r2SCAN+rVV10 predicts that a (001)-oriented surface of NbO(AsO<sub>4</sub>) (P4/n) has a semi-local DFT ionization potential (IP) of 9.57 eV and an electron affinity χ from a semilocal functional of 6.01 eV.